Calculated properties

r²SCAN run on Au4Zn in I4/m finished: 5d-projected local density of states at the Fermi level per eV per gold atom = 0.077, 3d-projected local density of states at the Fermi level per eV per zinc atom = 0.006